DFT results

Crystal, Case, Theory, Remark, Result
amorphous HfO₂ with a surface F density of 6.7 nm⁻², "tricarbonyl(2,3-dimethylbutadiene)ruthenium adsorbed, slab cell with a surface area of 1.19 nm²", transition-state theory on HSE06-D3(BJ)//r2SCAN+rVV10, not checked against measurements; one patch of a glass that a learned potential made; the slab has a lower form, Arrhenius activation energy of molecular desorption (250 °C) 1.14 eV; log10 of the rate constant of molecular desorption in s⁻¹ (150 °C) 5.3; log10 of the rate constant of molecular desorption in s⁻¹ (250 °C) 7.9; log10 of the rate constant of molecular desorption in s⁻¹ (350 °C) 9.7; log10 of the rate constant of molecular desorption in s⁻¹ (450 °C) 10.9
bare tungsten(110), "tris(methylcyclopentadienyl)yttrium adsorbed on a full inhibitor layer of aniline (bound by aniline → C6H6N* + ½ H2; 2.7 per nm²), less one molecule per cell,, slab cell with a surface area of 1.48 nm²", transition-state theory on r2SCAN+rVV10, not checked against measurements; with estimated vibrations, Arrhenius activation energy of molecular desorption (250 °C) 1.80 eV; log10 of the prefactor of molecular desorption in s⁻¹ (250 °C) 19.9; log10 of the rate constant of molecular desorption in s⁻¹ (150 °C) -1.6; log10 of the rate constant of molecular desorption in s⁻¹ (250 °C) 2.5; log10 of the rate constant of molecular desorption in s⁻¹ (350 °C) 5.3
amorphous SiO2 with 4.1 OH per nm², "bis(ethylcyclopentadienyl)ruthenium adsorbed on a full inhibitor layer of (dimethylamino)dimethyl(octyl)silane (bound by SiMe2(nOct)(NMe2) + H* → SiC10H23* + C2H7N; 2.8 per nm²), 1.45 nm² cell", transition-state theory on rev-vdW-DF2//r2SCAN+rVV10, not checked against measurements; one patch of a glass that a learned potential made; the slab has a lower form; with estimated vibrations, Arrhenius activation energy of molecular desorption (250 °C) 0.93 eV; log10 of the rate constant of molecular desorption in s⁻¹ (150 °C) 7.1; log10 of the rate constant of molecular desorption in s⁻¹ (250 °C) 9.3; log10 of the rate constant of molecular desorption in s⁻¹ (350 °C) 10.7